Simulation summary

Crystal & Symmetry & Theory & Result & experimental value \\
\hline
CuW2O6 & Fm-3m & PBEsol & density 7.774 g/cm³; mean distance to the nearest neighbour 2.005 Å; lattice constant a 7.666 Å; mean distance from the Cu site to its 12 nearest neighbours 2.710 Å & - \\
HfSi3N4 & P4/mmm & PBEsol & density 5.528 g/cm³; mean distance to the nearest neighbour 1.966 Å; lattice constant a 2.911 Å; lattice constant c 11.30 Å; mean distance from the Si site to its 6 nearest neighbours 2.165 Å & - \\
HfCu3 & P63/mmc & r2SCAN & density 10.74 g/cm³; mean distance to the nearest neighbour 2.602 Å; lattice constant a 5.620 Å; lattice constant c 8.343 Å; mean distance from the Cu site to its 12 nearest neighbours 2.720 Å & - \\
AlBAs2 & C2/m & rVV10 & density 4.128 g/cm³; mean distance to the nearest neighbour 2.118 Å; lattice constant a 12.66 Å; lattice constant b 3.671 Å; lattice constant c 6.579 Å; β of the conventional cell 99.28 ° & - \\
Sn & P63/mmc & PBEsol & density 5.692 g/cm³; mean distance to the nearest neighbour 2.818 Å; lattice constant a 4.609 Å; lattice constant c 15.06 Å; mean distance from the Sn site to its 4 nearest neighbours 2.823 Å & Sn (white tin, I41/amd): density = 7.29 g/cm³ (288 K) \\
Cd7SeSTe5 & Cm & r2SCAN & density 5.571 g/cm³; mean distance to the nearest neighbour 2.720 Å; lattice constant a 19.63 Å; lattice constant b 4.533 Å; lattice constant c 11.07 Å; β of the conventional cell 111.7 ° & - \\
Hf3V2N5 & R-3m & PBEsol & density 11.49 g/cm³; mean distance to the nearest neighbour 2.151 Å; lattice constant a 3.099 Å; lattice constant c 36.88 Å; mean distance from the V site to its 6 nearest neighbours 2.124 Å & - \\
InGaAlSb3 & P3m1 & PBEsol & density 5.177 g/cm³; mean distance to the nearest neighbour 2.683 Å; lattice constant a 4.436 Å; lattice constant c 10.86 Å; mean distance from the Sb site to its 4 nearest neighbours 2.717 Å & - \\